DFT results

Si substituting for Al at the metastable form of the coincidence interface of Al-terminated θ-CuAl2(001) with N-terminated WC-type TaN(0001), one solute atom per 1.08 nm², matched at 3:15 surface cells, rotated by 15°, TaN strained by 0.1% and -3.7% by DFT-r2SCAN (remark: not checked against measurements; an idealized interface, with no sites tried inside the TaN; the clean interface may be only metastable; a lower structure may exist) → energy change on moving the solute from a substitutional site in bulk CuAl2 to the most stable segregation site -0.42 eV
In substituting for Cu at the (211) twin boundary in θ-CuAl2, substituting for Cu 3.1 Å from the boundary plane, one solute atom per 0.74 nm² by DFT-r2SCAN (remark: not checked against measurements; a lower, rearranged form isn't counted) → solute segregation energy, referenced to a substitutional site in bulk CuAl2 (negative values favour segregation) 0.40 eV